DFT results

Compound; Symmetry; Method; E_form [eV atom⁻¹]; expt.
SrLiBO3; P2_1/c, no. 14; r2SCAN0; -2.89; -
Sn2Co3S2; R-3m, no. 166; HSEsol; -0.34; -
Pb4V2O21Se6; Fdd2, no. 43; vdW-DF-cx; -1.31; -
cubic cadmium fluoride; -; r2SCAN-L; -2.39; formation enthalpy -164.9 kcal/mol (298 K)
tetragonal Heusler SnFeRh2; -; revPBE; -0.29; -
Re3B; Cmcm, no. 63; LDA; -0.22; -
KZn4(BO3)3; P2/c; vdW-DF2; -2.17; -
Lu5In3; P63/mcm; BEEF-vdW, with its ensemble's spread; -0.29; -